{"formula": "CoRuSi₂", "sg": "P4/mmm", "xc": "PBEsol", "remark": "doubtful", "thermal expansion coefficient along the c axis at 300 K [10⁻⁶/K]": 3.725}
{"formula": "delafossite AlCuO₂", "sg": "R3̄m", "case": "external pressure of 8 GPa", "measured": "AlCuO2 (delafossite, R-3m) at ambient pressure: linear thermal expansion coefficient = 4.1 10⁻⁶/K (along c)", "xc": "PBEsol", "remark": "doubtful", "thermal expansion coefficient along the c axis at 300 K [10⁻⁶/K]": 0.518}
{"formula": "anti-CdCl2-type Cs₂O", "case": "external pressure of 1.5 GPa", "xc": "PBEsol", "remark": "doubtful", "thermal expansion coefficient along the c axis at 300 K [10⁻⁶/K]": -7.435}
{"formula": "HgCs₂O₂", "sg": "I4/mmm", "xc": "PBEsol", "remark": "doubtful", "thermal expansion coefficient along the c axis at 300 K [10⁻⁶/K]": 1.366}